Computed values

1. bare Si0.5Ge0.5(100)-p(2×2) with asymmetric dimers, recoil ejection of Ge from the surface, kick along the outward normal to the Ge atom, which has 1 Ge-Ge and 2 Ge-Si bonds to the surface and lies 0.01 Å below the highest atom, 1.22 nm² cell at 0 K, one trajectory after a recoil of 7.778 eV: r2SCAN molecular dynamics atomic-sphere-projected spin magnetic moment of the germanium at 130.33 fs into the trajectory 0.66 μB, atomic-sphere-projected spin magnetic moment of the germanium at 170.08 fs into the trajectory 0.71 μB
2. clean Ge(100) surface with the p(2×2) buckled-dimer reconstruction, recoil ejection of Ge from the surface, kick along the outward normal to the Ge atom, which has 4 Ge-Ge bonds to the surface and lies 1.62 Å below the highest atom, 1.28 nm² cell at 0 K, one trajectory after a recoil of 9.06 eV: r2SCAN molecular dynamics atomic-sphere-projected spin magnetic moment of the germanium at 10.46 fs into the trajectory 0.00 μB, atomic-sphere-projected spin magnetic moment of the germanium at 22.62 fs into the trajectory 0.00 μB, atomic-sphere-projected spin magnetic moment of the germanium at 36.17 fs into the trajectory 0.00 μB, atomic-sphere-projected spin magnetic moment of the germanium at 50.72 fs into the trajectory 0.00 μB, atomic-sphere-projected spin magnetic moment of the germanium at 66.25 fs into the trajectory 0.14 μB, atomic-sphere-projected spin magnetic moment of the germanium at 83.35 fs into the trajectory 0.20 μB